Computed values

- As1 Ca2 N1 Zn1 (P21/m, #11), (100)-oriented surface, 19.0-Å-thick slab: SOGGA conduction band minimum below the vacuum level 1.77 eV
- As3 Ca4 La2 O2 (I4/mmm, #139): OFR2 (remark: doubtful: it includes the strain energy of another functional's geometry) formation enthalpy -2.01 eV per atom
- GdTaO4 (P2/c): LDA+U maximum local spin moment 6.859 μ_B
- Cd2 S2 Se1 Zn1 (P3m1, #156), neutral V(Se) defect, 24-site supercell, all Δμ = 0 relative to the elemental phases: r2SCAN meta-GGA ΔEf 2.45 eV